Calculations on the reaction Zn-O + CH3OH → Zn-OCH3 + H-O of one molecule with one Zn-O bond in amorphous phase of InGaZnO₄ (typical 1.95 Å Zn–O bond, attacked Zn bonded to 4 O, leaving O to 2 Zn and 2 In at angles 93°, 93°, 127° to the bond, in the product) with r2SCAN+rVV10 (remark: a learned potential made the glass; other bonds change too; the molecule falls apart with no barrier; the attacked bond doesn't fully break) yield a Zn···O separation of the attacked centre and the leaving atom of 2.04 Å, a Zn–O distance (attacked atom to the molecule's O) of 2.07 Å, a distance between the attacking molecule's oxygen and the transferring hydrogen of 3.35 Å and a distance between the leaving-group oxygen and the transferring hydrogen of 1.01 Å.